{"compound": "Cr2(CN2)3", "space_group": "R-3c", "method": "r2SCAN + spin-orbit coupling", "anisotropy constant K [MJ/m³]": -0.14, "magneto-crystalline anisotropy energy E_MCA [meV per magnetic atom]": -0.055, "magnetization due to electron spin [T]": 0.57}